Calculated properties

Q: What does r2SCAN give for monoclinic IrNb (P2/m)?
A: The average nearest-neighbor distance at the 12-coordinate Ir site is 2.822 Å.